DFT results

[DFT-PBEsol] CaMgAg3AuIn2 [R-3m]: density = 8.595 g/cm³, mean distance to the nearest neighbour = 2.850 Å, lattice constant a = 4.763 Å, lattice constant c = 48.06 Å
[DFT (r2SCAN)] BiIn3Au2Ag10 [Pmmm]: density = 11.10 g/cm³, mean distance to the nearest neighbour = 2.936 Å, lattice constant a = 5.923 Å, lattice constant b = 5.963 Å, lattice constant c = 8.578 Å, mean distance from the Ag site to its 12 nearest neighbours = 2.992 Å
[DFT (r2SCAN)] HgNa2GeS4 [I-42m]: density = 3.695 g/cm³, mean distance to the nearest neighbour = 2.391 Å, lattice constant a = 5.602 Å, lattice constant c = 12.81 Å, mean distance from the Na site to its 4 nearest neighbours = 2.710 Å
[DFT (r2SCAN)] NbMoAuAl5 [Pmm2]: density = 6.937 g/cm³, mean distance to the nearest neighbour = 2.668 Å, lattice constant a = 3.719 Å, lattice constant b = 3.812 Å, lattice constant c = 8.792 Å, mean distance from the Au site to its 12 nearest neighbours = 2.817 Å
[DFT (r2SCAN)] TiCaCl5 [C2/c]: density = 2.347 g/cm³, mean distance to the nearest neighbour = 2.450 Å, lattice constant a = 11.12 Å, lattice constant b = 7.943 Å, lattice constant c = 9.358 Å, β of the conventional cell = 114.8 °
[DFT (r2SCAN)] IrCr [P4/mmm] (remark: doubtful: a missing or small moment may come from starting with too little spin, or none): density = 15.73 g/cm³, mean distance to the nearest neighbour = 2.620 Å, lattice constant a = 2.655 Å, lattice constant c = 3.656 Å, mean distance from the Cr site to its 12 nearest neighbours = 2.632 Å
[DFT (r2SCAN)] antiperovskite SnBa3O [Pm-3m], -1.5% uniaxial strain along [001]: density = 5.605 g/cm³, mean distance to the nearest neighbour = 2.942 Å, shortest distance from Ba to its first shell of neighbours = 2.691 Å, longest distance from Ba to its first shell of neighbours = 2.743 Å, mean transverse strain = 0.372 %
[DFT-PBEsol] Mn2Ba3S6 [I4/mmm], spins alternating (100) planes: density = 4.479 g/cm³, mean distance to the nearest neighbour = 2.536 Å